DFT results

* Co₅In₃ in Im-3m: r²SCAN electronic DOS in a window of about ±0.4 eV centered on the Fermi energy 0.797 states/eV per atom, near-E_F spin polarization -51.73 %, Γ-point frequency of the computational cell's topmost phonon branch 260.5 cm-1, max. atomic spin moment m_s 2.188 μB
* MnP-type GeNi: WC electronic DOS in a window of about ±0.4 eV centered on the Fermi energy 0.332 states/eV per atom
* MgCu2O3 in Pmmn: TM electronic DOS in a window of about ±0.4 eV centered on the Fermi energy 0.378 states/eV per atom
* Cd₃Ni₂Pd in P4/mmm: vdW-DF3-opt1 electronic DOS in a window of about ±0.4 eV centered on the Fermi energy 0.437 states/eV per atom
* ordered Zr₀.₇₅Ti₀.₂₅Se₀.₅Te₁.₅ in P2/m, biaxial ε_∥ = +2%, (001) plane: r²SCAN+D3(BJ) electronic DOS in a window of about ±0.4 eV centered on the Fermi energy 0.296 states/eV per atom, energy relative to the unstrained structure 4.699 meV/atom, mean in-plane stress (negative in compression) 1.258 GPa
* CoMo₃ in Pm-3n: r²SCAN electronic DOS in a window of about ±0.4 eV centered on the Fermi energy 0.826 states/eV per atom, near-E_F spin polarization -19.64 %, max. atomic spin moment m_s 1.690 μB
* W3TiV2C6 in P3m1: HSE06 electronic DOS in a window of about ±0.4 eV centered on the Fermi energy 0.391 states/eV per atom
* ordered SrAg₃Al₀.₅Ga₁.₅ in P-6m2: LDA (remark: doubtful) electronic DOS in a window of about ±0.4 eV centered on the Fermi energy 0.440 states/eV per atom